Calculations on Si(CH3)2(NH2)(NHSiH3) + H3PO4 = Si(CH3)2(NH2)(OP(O)(OH)2) + SiH3(NH2) (aqueous, forward reaction) (1 M undissociated species in pure water, implicit solvent only) with PBE0-D3(BJ)/SMD//B3LYP-D4 (remark: checked against only a few measurements) yield a reaction Gibbs energy ΔrG at 25 °C of -76.5 kJ/mol.
Calculations on the 12 non-hydroxyl O atoms (those within 4 Å of the defect) at interstitial H (charge +1; as a hydroxyl; nearest metals In at 2.6 Å, Zn at 2.6 Å, In at 2.6 Å, Ga at 2.7 Å and Zn at 2.9 Å) in a-InGaZnO4 obtained at a quenching rate of 3 K ps⁻¹ with r²SCAN (remark: not checked against measurements; a learned potential made the glass; includes a lasting rearrangement of the glass; without the cell's charged background, about 0.2 eV higher per unit of positive charge) yield a mean O 1s binding energy shift in the initial-state approximation, relative to the same atoms without the defect of -0.06 eV.